Simulation summary

Task: estimate the LAK result for neutral Ru on the Ir site in RuIrO4 (Cmmm) (supercell size: 24 atoms).
Answer: electronic density of states near the Fermi level (within about 0.4 eV) 0.450 states/eV per atom

Q: What does HSE give for Te substituting for P (8-fold site) in Zr3Pd4P4 (Immm) (1 in 12)?
A: The electronic density of states near the Fermi level (within about 0.4 eV) is 0.289 states/eV per atom.

Task: estimate the HSE result for Hf replacing Sc in ScZrTe (P4/nmm) (1/8 substitution).
Answer: electronic density of states near the Fermi level (within about 0.4 eV) 0.509 states/eV per atom

Q: What does r2SCAN-L give for Zr replacing W in WC-type WN (1/18 substitution)?
A: The electronic density of states near the Fermi level (within about 0.4 eV) is 0.510 states/eV per atom.

Task: estimate the SOGGA result for Ta substituting for Ti in TiV7 (R-3m) (1 in 4).
Answer: electronic density of states near the Fermi level (within about 0.4 eV) 1.628 states/eV per atom

Q: What does optB88-vdW give for HfZrSe2Te2 (P-3m1)?
A: The electronic density of states near the Fermi level (within about 0.4 eV) is 0.223 states/eV per atom.

Q: What does GGA-PBEsol give for a neutral Al-on-Cu antisite in Pt2CuAl6 (Immm) (36-atom cell) (remark: doubtful)?
A: The electronic density of states near the Fermi level (within about 0.4 eV) is 0.382 states/eV per atom.

Q: What does HSE give for WAu9Sn2 (P1) (close pair)?
A: The electronic density of states near the Fermi level (within about 0.4 eV) is 0.319 states/eV per atom.

Task: estimate the r²SCAN result for a neutral H interstitial in HfMoAs (P31m) (supercell size: 27 atoms).
Answer: electronic density of states near the Fermi level (within about 0.4 eV) 0.323 states/eV per atom

Task: estimate the r²SCAN result for MnPt12In3 (P4/mmm).
Answer: electronic density of states near the Fermi level (within about 0.4 eV) 0.652 states/eV per atom, spin polarisation in the vicinity of the Fermi level 9.54 % and maximum local spin moment 3.995 μB

Q: What does LDA give for Bi replacing Nb (site 3 of 3) in BaNb7O9 (P4/mmm) (1/14 substitution)?
A: The electronic density of states near the Fermi level (within about 0.4 eV) is 0.305 states/eV per atom.

Task: estimate the LDA result for LaPd7 (Fm-3m).
Answer: electronic density of states near the Fermi level (within about 0.4 eV) 1.115 states/eV per atom